First-principles data

We ran DFT (r2SCAN) on an In atom (bonded to 5 O at 2.05 to 2.59 Å) in low-density amorphous InGaZnO4 (5.53 g/cm³) (quenched structure 7, no defects) (remark: such values missed their lab check, which had only other elements; a learned potential made the glass) and found that its quadrupole coupling C_Q of ¹¹⁵In is -227 MHz and its field-gradient asymmetry η is 0.71.

We ran r2SCAN+rVV10//rev-vdW-DF2 on the reaction SiN(CH3)2* + H* → HN(CH3)2* + Si* on Si-terminated C54-TiSi2(111) (remark: the same calculation in rev-vdW-DF2 missed its lab check; the saddle is only one stage's, and another may be higher; DFT didn't follow the whole path) and found that its activation barrier from the separately adsorbed reactants is 1.15 eV.

When the complex formed by N on the C site and a Si vacancy defect (NC–VSi) in 4H-silicon carbide in P63mc (4H polytype, charge -1, spin 1, on the hexagonal site of C and the quasi-cubic site of Si, about Cs symmetry, nucleus: Si with 4 C at 1.84 to 1.90 Å, 1.84 Å from the atom with the most spin, mean of 2 alike) is calculated with PBEsol on HSE06 geometries (remark: the isotropic part lacks core polarization), the isotropic ²⁹Si hyperfine coupling a is 8.01 MHz and the axial ²⁹Si hyperfine coupling b (A∥ = a + 2b) is -0.66 MHz.

We ran RPBE//rev-vdW-DF2 on the reaction Mo((CH3)3CN)2(N(CH3)2)2(g) + 4 O2(g) → Mo(s) + 2 CH3C(CH2)CH3(g) + 4 CO2(g) + 7 H2(g) + 2 N2(g) (remark: this method missed its lab check, putting depositions too far uphill) and found that its electronic reaction energy is -13.23 eV, its reaction free energy with each gas at 1 bar (200 °C) is -20.96 eV, its reaction free energy with each gas at 1 bar (300 °C) is -22.26 eV and its reaction free energy with each gas at 1 bar (400 °C) is -23.57 eV.

We ran r2SCAN-D4//ωB97X-D3(BJ) on the gas-phase dissociative ionization e⁻ + MoCp(CO)2 → Mo(CO)2 + Cp⁺ + 2 e⁻ (remark: not checked against measurements; a ground state's spin is unsure) and found that its thermochemical threshold energy at 0 K is 12.40 eV.

We ran r2SCAN+rVV10 on the reaction MoCl5 → MoCl4* + Cl* at a full inhibitor layer of acetic acid (bound by AcOH → C2H3O2* + ½ H2; 7.2 per nm²) on bare platinum(111) (supercell area of 1.67 nm²) (remark: a surface atom is drawn up, over an unknown barrier; an inhibitor lifts off the surface, over an unknown barrier; an unconfirmed saddle; includes a rearrangement of the surface; the inhibitors move aside, over an unknown barrier) and found that its reacting Mo-Cl distance at the transition state is 3.12 Å, its reacting Mo-Pt distance at the transition state is 3.83 Å and its reacting Cl-Pt distance at the transition state is 3.61 Å.

We ran hybrid DFT (HSE06) on an interstitial Ni atom (Ni_{i}) in InAl7N8 in Cm (alloy with an ordered atomic arrangement) and found that its distance from the Ni atom to its nearest neighbour, N (charge +2) is 2.01 Å, its distance from the Ni atom to its nearest neighbour, N (charge +1) is 1.85 Å and its distance from the Ni atom to its nearest neighbour, N (charge 0) is 1.94 Å.

We ran r2SCAN with semicore states on a Zn atom (bonded to 4 O at 1.95 to 2.07 Å) in amorphous 3:1:1 indium-gallium-zinc oxide (quenched structure 3, no defects) (remark: such values missed their lab check; a learned potential made the glass) and found that its quadrupole coupling C_Q of ⁶⁷Zn is 17.5 MHz.